Computed values

* Ti<sub>2</sub>Hf<sub>2</sub>O (space group P4/mmm), lattice parameters set to Hf<sub>2</sub>Zr<sub>2</sub>O values: PBEsol+DMFT largest screened d-shell local moment in the paramagnetic phase 0.209 Bohr magnetons, highest instantaneous on-site magnetic moment of the d electrons 1.629 Bohr magnetons, mass enhancement m*/m 1.176